* Cs₃F₉MgZn₂ [P3̄m1, No. 164]: DFT (r2SCAN) formation energy per atom -2.98 eV per atom
* PSSm [Pnma, No. 62]: DFT (r2SCAN) formation energy per atom -1.82 eV per atom
* C₂LaMn₂ [Fddd, No. 70]: DFT (r2SCAN) formation energy per atom -0.15 eV per atom
* AlBiSe₅Sr₂ [Cmc2₁, No. 36]: r²SCAN+rVV10 formation energy per atom -1.49 eV per atom
* ClCs₂Te [Cmcm, No. 63]: r²SCAN+rVV10 formation energy per atom -1.58 eV per atom
* Au₂Ga₆Pt [Immm, No. 71]: DFT (r2SCAN) formation energy per atom -0.37 eV per atom
* Cu₃Se₂ [R3m, No. 160]: DFT (r2SCAN) formation energy per atom -0.14 eV per atom; vs experiment: Cu3Se2 (P-421m): formation enthalpy -96.8 kJ/mol (298.15 K, mean of direct synthesis calorimetry and electrochemical cell results)
* C₁₄H₁₃N₃O₃S [P2₁, No. 4]: r²SCAN+rVV10 formation energy per atom -0.20 eV per atom
* Nb₅Ta₃ [P4/mmm, No. 123]: DFT (r2SCAN) formation energy per atom 0.00 eV per atom
* Fe₃Rh₄Ti [P4/mmm, No. 123]: DFT (r2SCAN) formation energy per atom -0.38 eV per atom
* P₂Sr₄Te [Fd3̄m, No. 227]: r²SCAN+rVV10 formation energy per atom -1.41 eV per atom
* In₅Ru₂Zr₄ [P2/m, No. 10]: DFT (r2SCAN) formation energy per atom -0.47 eV per atom
* Ca₂Cu₃PtSn₄ [P4̄m2, No. 115]: DFT (r2SCAN) formation energy per atom -0.42 eV per atom
* Na₃O₆ScTm₂ [C2/m, No. 12]: DFT (r2SCAN) formation energy per atom -3.13 eV per atom
* Bi₂MgRa₂ [Ibam, No. 72]: r²SCAN+rVV10 formation energy per atom -0.94 eV per atom
* CMn₂PSc [Cmcm, No. 63]: DFT (r2SCAN) formation energy per atom -0.67 eV per atom
* LaCuSnSe3 [Pnma]: DFT (r2SCAN) formation energy per atom -1.14 eV per atom
* Fr₂O₃Sn [Cmcm, No. 63]: DFT (r2SCAN) formation energy per atom -1.68 eV per atom
* BrI₂Si [C2/m, No. 12]: r²SCAN+rVV10 formation energy per atom -0.53 eV per atom
* LiNpSe₃Tl [Cmcm, No. 63]: r²SCAN+rVV10 formation energy per atom -1.28 eV per atom
* ZrRuGa5 [P4/mmm]: DFT (r2SCAN) formation energy per atom -0.47 eV per atom
* CsRbAuP [P21/m]: r²SCAN+rVV10 formation energy per atom -0.57 eV per atom
* NbPt₆W [P6̄m2, No. 187]: DFT (r2SCAN) formation energy per atom -0.47 eV per atom
* As₂Cs₂H₂O₇ [C2/c, No. 15]: DFT (r2SCAN) formation energy per atom -1.55 eV per atom
* CdF₈IrNa₂ [Cmmm, No. 65]: DFT (r2SCAN) formation energy per atom -2.33 eV per atom
* BrHIU [R3m, No. 160]: r²SCAN+rVV10 formation energy per atom -1.20 eV per atom
* FeO₈PbSe₂ [C2/m, No. 12]: r²SCAN+U formation energy per atom -1.11 eV per atom
* Al₂La₃MgO₉ [P3̄m1, No. 164]: DFT (r2SCAN) formation energy per atom -3.36 eV per atom
* Br₅ClK₂Mo [C2, No. 5]: r²SCAN+U+rVV10 formation energy per atom -1.34 eV per atom
* As₂Ge₂Sr [P4₂mc, No. 105]: r²SCAN+rVV10 formation energy per atom -0.57 eV per atom
* Mn₂Pd₈Te [Immm, No. 71]: DFT (r2SCAN) formation energy per atom -0.30 eV per atom
* Ga₂HfNi [I4mm, No. 107]: DFT (r2SCAN) formation energy per atom -0.58 eV per atom